Experimentally, GeTe (R3m) has an optical gap of 0.8 eV (crystalline, approximate absorption edge, probably Burstein-shifted above the true gap). alpha-GeTe (R3m) was studied in revPBE+SOC, where its theoretical energy gap equals 0.31 eV.